1. trigonal MgZnO2 in P3m1, no. 156, P3m1 order with 33% unlike pairs: GGA-PBEsol heat of formation -2.08 eV/atom
2. orthorhombic Co3Cu3Sn2 in Pmm2, no. 25: GGA-PBE density of states within about 0.2 eV of the Fermi energy 0.923 states/eV per atom, spin polarization near EF -49.45 %, highest spin moment of any atom 1.137 Bohr magnetons
3. orthorhombic ZrTaNbN3 in Imm2, no. 44, -1.2% biaxial strain in the (001) plane: DFT-LDA mean atomic volume 10.6 A^3/atom
4. cubic Sn3N4 in I-43d, no. 220: GGA-PBEsol (remark: doubtful) hole eff. mass (directional harmonic avg.) 0.975 m0
5. wurtzite SiGe in P63mc, +1.2% uniaxial strain along [11-20]: GFN1-xTB (tight binding) calculated min. direct gap 0.911 eV
6. monoclinic TlPbI2Br in P21/m, no. 11: GLLB-SC electron effective mass 0.36 m0
7. orthorhombic NbAl3 in Cmmm, no. 65: DFT-LDA calculated E_gap 0.00 eV [experimental value: NbAl3 (phase not stated): band gap = 0 eV (metallic, no gap)]
8. Janus SnSSe: PBE+D3(BJ) (remark: without LO-TO splitting) highest-frequency Γ mode without LO–TO splitting 307 cm⁻¹
9. NbMoN2 in P3m1: SevenNet-l3i5 (machine-learned potential) mean atomic volume 10.7 A^3/atom
10. monoclinic Co8Si3Ge in Pm, no. 6, -3% uniaxial strain along [010]: GGA-PBEsol (remark: doubtful: the average over energy may be far from the value at the Fermi level itself, and can even change the other way) density of states within about 0.4 eV of the Fermi energy 0.999 states/eV per atom
11. rhombohedral B5N4P in R3m, no. 160, -4.5% biaxial strain in the (0001) plane: GGA-PBE mean atomic volume 6.5 A^3/atom
12. monoclinic NaLiFe2O4 in P2/m, no. 10: GGA-PBE calculated E_gap 0.00 eV
13. orthorhombic LiNb2O5 in Pnma, no. 62, on the lattice of LiV2O5: r²SCAN (remark: doubtful: a missing or small moment may come from starting with too little spin, or none) density of states within about 0.4 eV of the Fermi energy 0.288 states/eV per atom
14. Al2PAs in P3m1, +3.6% shear strain between [1-100] and [0001]: GW (G0W0 from LDA) calculated E_gap 2.18 eV
15. WMoS4, sheet, +2% biaxial strain in its plane: r²SCAN valence band maximum below the vacuum level 5.88 eV
16. hexagonal KNiSiO4 in P63, no. 173: r²SCAN total magnetic moment per atom 0.00 μB/atom
17. V2MoReSeS7, 2D sheet: r²SCAN (remark: doubtful) valence band maximum below the vacuum level 5.76 eV
18. 4H-ZnS in P63mc, started as P63mc: GGA-PBE static dielectric constant 9.3 [experimental value: ZnS (sphalerite, F-43m): static permittivity = 8.3 (at 10^12 Hz)]
19. demicheleite-(Br) (BiSBr) in Pnma, no. 62, +3% biaxial strain in the (100) plane: PBE+D3 electron effective mass 0.39 m0
20. monoclinic ZrTi3O8 in Pm, no. 6, +2% uniaxial strain along [100], other dimensions held: rigid-ion Morse (force field) E(ε) − E(0) 3.543 meV atom⁻¹, uniaxial stress (+ tensile, − compressive) 3.329 GPa
21. GeSiO4 in Cmmm, +3% uniaxial strain along [010], other dimensions held: rigid-ion Morse (force field) (remark: without LO-TO splitting) highest-frequency Γ mode without LO–TO splitting 967 cm⁻¹
22. cubic La2ScAlO6 in Fm-3m, no. 225: MACE-MPA-0 (machine-learned potential) Voigt–Reuss–Hill shear modulus 90.93 GPa, Young's modulus (Voigt–Reuss–Hill average) 233.2 GPa, elastic tensor component C11 327.4 GPa, elastic tensor component C12 104.3 GPa, elastic tensor component C44 79.29 GPa, Poisson's ratio (Voigt–Reuss–Hill average) 0.282
23. orthorhombic RuBi2 in Pnnm, no. 58: PET-MAD-S 1.6 (machine-learned potential) Voigt–Reuss–Hill shear modulus 61.35 GPa, Young's modulus (Voigt–Reuss–Hill average) 153.2 GPa, Poisson's ratio (Voigt–Reuss–Hill average) 0.248, longitudinal sound speed in the polycrystalline material 3.915 km/s, polycrystalline shear wave velocity 2.265 km/s, Debye temperature (elastic) 259.4 K
24. trigonal ScCu2GaO4 in P-3m1, no. 164: GGA-PBE (remark: doubtful) hole eff. mass (directional harmonic avg.) 1.358 m0
25. tetragonal CoFePt2 in P4/mmm, no. 123: r²SCAN (remark: not the ground state) density of states within about 0.4 eV of the Fermi energy 0.624 states/eV per atom, highest spin moment of any atom 3.323 Bohr magnetons
26. MgSiO3 in R3c, +2.4% biaxial strain in the (0001) plane: r²SCAN hole eff. mass (directional harmonic avg.) 1.826 m0
27. fcc Co: GGA-PBEsol Debye temperature (elastic) 546.4 K [experimental value: Debye temperature = 410 K (cubic)]
28. Au3PdSn4 in P2/m: PET-OMat-S (machine-learned potential) mean atomic volume 23.0 A^3/atom
29. rhombohedral Ge3SiC in R3m, no. 160, -2% uniaxial strain along [0001]: GGA-PBEsol calculated E_gap 0.00 eV
30. rhombohedral SrAl2HfO6 in R32, no. 155, at 4 GPa: SevenNet-l3i5 (machine-learned potential) mean atomic volume 10.1 A^3/atom
31. CoCu2Ni in Cmmm: GGA-PBE mean atomic volume 11.4 A^3/atom
32. monoclinic Hf5TiN6 in C2/m, no. 12: GGA-PBEsol mean atomic volume 11.0 A^3/atom